First-principles data

tetragonal Lu2Cu2In in P4/mbm, No. 127 | r2SCAN | density 10.00 g/cm³ | energy above competing phases -40 meV/atom | cohesive energy 4.20 eV/atom | states at Fermi level 0.68 per eV per atom
orthorhombic Rb2Li3Mn3O8 in P222, No. 16 | r2SCAN+U | formation energy -1.9 eV/atom
rhombohedral InGeTe3 in R-3, No. 148 | r2SCAN+rVV10 | volume 32 Å³/atom
Tl2CdSnS4 in P4/nbm | r2SCAN | formation energy -0.6 eV/atom